Compound  Symmetry  System  Theory  Result
CoPt2Ni  R-3m  -  DFT-PBEsol  largest spin moment on one atom 1.878 μB; Drude plasma energy (mean over directions) 6.594 eV; Drude plasma energy (in the basal plane) 7.331 eV; Drude plasma energy (along c) 4.791 eV; resistivity times mean free path, ρλ (mean over directions) 5.897 10⁻¹⁶ Ω m²; resistivity times mean free path, ρλ (in the basal plane) 4.797 10⁻¹⁶ Ω m²
SnSb2S2Te2  R3m  -2.4% (0001) biaxial strain  rev-vdW-DF2  volume 27 Å³/atom
HfAs  Fm-3m  -  DFT-PBE  volume 20 Å³/atom
Ga4Al3P7  R3m  R3m ordering, 29% unlike pairs  LAK  calculated band gap 2.3 eV
WRuN  P4/nmm  -  r²SCAN+SOC  volume 12 Å³/atom
Ni4GeSi  Pmmn  -  MACE-MPA-0 (machine-learned potential)  energy of formation -0.4 eV/atom
cubic perovskite PbTiO3  -  Pmmm initial structure  PBE+U  calculated smallest direct gap 1.927 eV
LuScO2Br2  P4mm  -  SevenNet-l3i5+D3(BJ) (machine-learned potential)  energy of formation -3.0 eV/atom